Formula & Symmetry & System & Functional & Remark & Relative energy (reference: run with ferromagnetic initial moments) [meV per Co atom] \\
\hline
CoPd₄ & #87 & NSP calculation & TM & doubtful: it includes the strain energy of another functional's geometry & 752.2 \\